DFT results

We ran r2SCAN+D3(BJ) on Br3 Ca4 Cl1 F2 H2 (Fmm2) and found that its average distance from Cl to its 8 nearest neighbors is 3.015 Å.